r2SCAN+U run on GaFe3Ni2O8 in R3m, #160 finished: ρ = 5.43 g/cm3, energy above the lowest-energy combination of other phases = 80 meV atom⁻¹